barium disilicide(11-20) surface (space group P6/mmm), t_film = 6.1 Å | GGA-PBEsol | density of states within about 0.2 eV of the Fermi level: 0.476 states/eV per atom